Calculated properties

According to r2SCAN+rVV10, a shorted capacitor of wurtzite Zn0.67Mg0.33O (0001) between Al-ended RhAl(001) electrodes (8 cation planes thick, ordered alloy with zigzag chains of the rarer cation, CsCl-type RhAl strained to fit the film, single domain, at the interface that the polarization points away from) (remark: not checked against measurements; the electrode is strained by up to 5.8%; an interface reacted) has a surface density of contacts between the film's O and the electrode's Al of 11.0 per nm², a d_min(O_film–Al_electrode) of 1.78 angstrom, a mean contact distance between the film's oxygen and the electrode's aluminum atoms of 1.80 angstrom, a surface density of contacts between the film's Zn and the electrode's Al of 1.2 per nm², a d_min(Zn_film–Al_electrode) of 2.54 angstrom and a mean contact distance between the film's zinc and the electrode's aluminum atoms of 2.54 angstrom. According to r2SCAN+rVV10, a Pca2_1 Hf0.5Zr0.5O2(001) ferroelectric capacitor with RuAl(110) top and bottom electrodes in short circuit (8 cation planes thick, ordered alloy, CsCl-type RuAl strained to fit the film, abrupt single-domain model, polarization counted from cubic fluorite, with 1/2 O added for each outermost cation at its top interface, polarized toward the top interface, at the interface that the polarization points toward) (remark: not checked against measurements; the film reconstructed here) has a surface density of contacts between the film's O and the electrode's Al of 7.6 per nm², a d_min(O_film–Al_electrode) of 1.79 angstrom, a mean contact distance between the film's oxygen and the electrode's aluminum atoms of 1.86 angstrom, a surface density of contacts between the film's O and the electrode's Ru of 11.4 per nm², a d_min(O_film–Ru_electrode) of 2.16 angstrom and a mean contact distance between the film's oxygen and the electrode's ruthenium atoms of 2.25 angstrom.